amorphous InGaZnO4, O atom (bonded to 2 In and 1 Zn; 3.71 Å from the defect) at an O vacancy holding one H (charge +1; as H on metal; the missing O was bonded to 2 In and 1 Zn; nearest metals In at 2.0 Å, In at 2.2 Å, Zn at 2.6 Å, Ga at 3.4 Å and Ga at 3.6 Å) by DFT (r2SCAN) (remark: such values missed their lab check; a learned potential made the glass; includes a lasting rearrangement of the glass) => quadrupole coupling C_Q of ¹⁷O 5.00 MHz, field-gradient asymmetry η 0.38